formula; symmetry; method; result
Na2(SH)I; P21/m; DFT (r2SCAN); elastic stiffness C46 3.1 GPa
La2SiO4(CO3); P-1; DFT (r2SCAN); "elastic stiffness C44 40.9 GPa; elastic stiffness C55 46.2 GPa; elastic stiffness C66 39.2 GPa; elastic stiffness C14 3.8 GPa; elastic stiffness C15 -3.5 GPa; elastic stiffness C16 -9.8 GPa"
Y2ZnBi4; P-4m2; r2SCAN+rVV10; "elastic stiffness C11 106 GPa; elastic stiffness C12 51.9 GPa; elastic stiffness C13 42.5 GPa; elastic stiffness C33 73.0 GPa; elastic stiffness C44 29.8 GPa; elastic stiffness C66 46.9 GPa"
Sr3P14; P21/c; DFT (r2SCAN); "elastic stiffness C44 15.6 GPa; elastic stiffness C55 15.6 GPa; elastic stiffness C66 18.3 GPa; elastic stiffness C15 -0.2 GPa; elastic stiffness C25 4.8 GPa; elastic stiffness C35 -1.2 GPa"
Re2P5; P-1; DFT (r2SCAN); "elastic stiffness C45 2.9 GPa; elastic stiffness C46 19.4 GPa; elastic stiffness C56 -3.5 GPa"
IrSi3P3; P21; DFT (r2SCAN); elastic stiffness C46 -2.9 GPa
Ag8Te3Se; P1; DFT (r2SCAN); "elastic stiffness C44 6.9 GPa; elastic stiffness C55 9.8 GPa; elastic stiffness C66 13.7 GPa; elastic stiffness C14 1.9 GPa; elastic stiffness C15 7.1 GPa; elastic stiffness C16 -1.6 GPa"
Ho-211 (BaHo2CuO5); -; DFT (r2SCAN); "elastic stiffness C11 253 GPa; elastic stiffness C12 81.5 GPa; elastic stiffness C13 97.7 GPa; elastic stiffness C22 308 GPa; elastic stiffness C23 71.2 GPa; elastic stiffness C33 199 GPa"